PBEsol run on CrPd₃Au [C2/c], (001) slab, 9.0 Å thick (remark: not the ground state) finished: work function Φ = 5.04 eV
rMS-RPBEl run on Fe₄Pt₂Pd₂Ni, slab cut parallel to the (100) plane, thickness: approx. 11 Å, indexing: ordered cell, substitution: Ag for outermost Pd finished: work function Φ = 4.14 eV
HSE06 run on half-Heusler MgPdSb, (110) slab, 15.5 Å thick finished: work function Φ = 4.48 eV
HSE06 run on BaAg₅Zn₂ [Immm], (010) slab, 3.8 Å thick finished: work function Φ = 3.82 eV
HSE06 run on NiCu₃ [Pmmn], (001) slab, 8.6 Å thick finished: work function Φ = 4.71 eV
vdW-DF3-opt1 run on MgRhNiIn [F-43m], (110) slab, 4.4 Å thick finished: work function Φ = 4.11 eV
r²SCAN+SOC run on BaPt₂As₂ [I4/mmm], (100) slab, 6.7 Å thick finished: work function Φ = 3.84 eV
HSE06 run on La₂Ni₂Ga [Cmmm], (100) slab, 3.9 Å thick (remark: doubtful) finished: work function Φ = 2.54 eV
PBEsol run on VFeSb [P63/mmc], (11-20) surface, 8.7 Å film (remark: doubtful) finished: work function Φ = 4.50 eV
r²SCAN+SOC run on Sc₄SbTe₃ [I4/mmm], (100) slab, 11.6 Å thick finished: work function Φ = 3.47 eV
HSE06 run on La₂ZnSi [P2₁/m], (010) slab, 8.2 Å thick finished: work function Φ = 2.54 eV
HSE06 run on Y₄ScAg₅ [P4/mmm], (110) slab, 9.9 Å thick finished: work function Φ = 3.29 eV
BLYP run on MgYAl₄, slab cut parallel to the (100) plane, film thickness ca. 9 Å, Miller–Bravais indices {11-20} in the hexagonal parent, Cd substitution at the outermost Mg positions finished: work function Φ = 3.39 eV
r²SCAN+SOC run on Ta₂Al [I4₁/amd], (001) slab, 19.4 Å thick finished: work function Φ = 4.59 eV
LDA run on HfPdNiAl [P-6m2], (11-20) slab, 6.2 Å thick finished: work function Φ = 4.34 eV
LDA run on ZrPt5Zn4 [P4/mmm], (110) surface, 6.1 Å film finished: work function Φ = 4.57 eV
HSE06 run on Pd₂Au₃Sn₂ [C2/m], (010) slab, 8.7 Å thick finished: work function Φ = 4.57 eV
rev-vdW-DF2 run on PtGeTe [Pca2₁], (100) slab, 12.5 Å thick finished: work function Φ = 4.80 eV
r2SCAN run on Sc2ZrCoCu2Al3 [Amm2], (010) surface, 11.3 Å film finished: work function Φ = 3.35 eV
r2SCAN run on Sc₅Ir₄Ga [P4/mmm], (110) slab, 4.5 Å thick finished: work function Φ = 3.75 eV
LDA run on Mg₂InBi [Pmmn], (100) slab, 8.0 Å thick (remark: doubtful: the k-mesh, or the interpolation on it, may be too coarse) finished: work function Φ = 3.99 eV
r2SCAN run on Ru₂IrCo₄ [R3m], (11-20) slab, 6.5 Å thick (remark: doubtful) finished: work function Φ = 4.48 eV
PBEsol run on HfFe₂Ge [Fm-3m], (110) slab, 8.4 Å thick finished: work function Φ = 4.30 eV
r2SCAN run on NbCoSi [P4/nmm], (001) surface, 18.5 Å film finished: work function Φ = 3.29 eV